formula & system & functional & remark & Arrhenius activation energy of the reaction from the adsorbed state (400 °C) [eV] & log10 of the prefactor of the reaction from the adsorbed state in s⁻¹ (400 °C) & log10 of the rate constant of the reaction from the adsorbed state in s⁻¹ (400 °C) & log10 of the reverse rate constant in s⁻¹ (400 °C) & log10 of the reaction probability per collision (400 °C) \\
\hline
amorphous Si3N4 with 4.3 NH2 and 4.3 NH per nm² & reaction [C2H4S2]H* + MoO2Cl2 → [C2H4S2]MoO2Cl* + HCl at a full inhibitor layer of 1,2-ethanedithiol (bound by ethanedithiol + NH2* → C2H5S2* + NH3; 3.4 per nm²), 1.16 nm² cell, gas at 10 Pa & transition-state theory on r2SCAN+rVV10 & not checked against measurements; its edge-sharing tetrahedra may be unusually reactive; one patch of a glass that a learned potential made; the reference layer relaxed to a lower form; the slab has a lower form; with estimated vibrations & 0.89 & 13.2 & 6.6 & 8.5 & -6.5 \\